Simulation summary

- clean (100) surface of TiN, reaction Ta(NMe2)5 → Ta(NMe2)4* + NMe2* (Ta(NMe2)5 = pentakis(dimethylamido)tantalum), 1.16 nm² surface unit cell, gas-phase pressure of 10 Pa: transition-state theory on optB88-vdW//r2SCAN+rVV10 (remark: r2SCAN+rVV10 missed its lab check on sticking probabilities; crowded by its periodic images) activation energy of the reaction from the adsorbed state, from the local Arrhenius slope at 250 °C 1.09 eV, log10(k/s⁻¹) from the adsorbed state at 250 °C 4.3, lg(k_rev/s⁻¹), T = 250 °C 4.1, log₁₀ of the forward reaction rate per surface site (s⁻¹) at 250 °C, back reaction ignored 0.8
- clean (111) surface of copper, reaction MoO2Cl2 → MoO2Cl* + Cl* at a full inhibitor layer of pyridine (bound by pyridine → C5H4N* + ½ H2; 4.7 per nm²), less one molecule per cell,, 1.48 nm² surface unit cell, gas-phase pressure of 10 Pa: transition-state theory on r2SCAN+rVV10 (remark: not checked against measurements; the inhibitors move aside, over an unknown barrier; with estimated vibrations) activation energy of the reaction from the adsorbed state, from the local Arrhenius slope at 400 °C 0.36 eV, log10 of the attempt frequency for reaction from the adsorbed state in s⁻¹ at 400 °C 13.2, log10(k/s⁻¹) from the adsorbed state at 400 °C 10.6, lg(k_rev/s⁻¹), T = 400 °C 7.6, log₁₀ of the forward reaction rate per surface site (s⁻¹) at 400 °C, back reaction ignored 4.2
- a-TiO2 (4.1 OH/nm²), reaction O-H* + MoO2Cl2 → O-MoO2Cl* + HCl at a full inhibitor layer of bis(dimethylamino)dimethylsilane (bound by SiMe2(NMe2)2 + H* → SiC4H12N* + C2H7N; 2.0 per nm²), less one molecule per cell,, 1.46 nm² surface unit cell, gas-phase pressure of 10 Pa: transition-state theory on HSE06-D3(BJ)//r2SCAN+rVV10 (remark: not checked against measurements; one patch of a glass that a learned potential made; with estimated vibrations) activation energy of the reaction from the adsorbed state, from the local Arrhenius slope at 400 °C 0.87 eV, log10(k/s⁻¹) from the adsorbed state at 400 °C 6.7, lg(k_rev/s⁻¹), T = 400 °C 8.3, Arrhenius-form activation energy for release of the gaseous product from the surface at 400 °C 0.31 eV, log10 of the rate coefficient for desorption of the gaseous product in s⁻¹ at 400 °C 12.7, decadic logarithm of the reaction probability per incident molecule at 400 °C -1.8
- a-SiO2 (4.1 OH/nm²), reaction O-H* + Hf(NMe2)4 → O-Hf(NMe2)3* + HNMe2 (Hf(NMe2)4 = tetrakis(dimethylamido)hafnium) at a full inhibitor layer of (3-aminopropyl)triethoxysilane (bound by APTES + H* → SiC7H18NO2* + C2H6O; 1.4 per nm²), 1.45 nm² surface unit cell, gas-phase pressure of 10 Pa: transition-state theory on ωB97M-V//r2SCAN+rVV10 (remark: not checked against measurements; from a constrained structure, not a true saddle; one patch of a glass that a learned potential made; the slab has a lower form; with estimated vibrations) activation energy of the reaction from the adsorbed state, from the local Arrhenius slope at 250 °C 0.11 eV, log10(k/s⁻¹) from the adsorbed state at 250 °C 11.6, lg(k_rev/s⁻¹), T = 250 °C 7.6, decadic logarithm of the reaction probability per incident molecule at 250 °C -0.5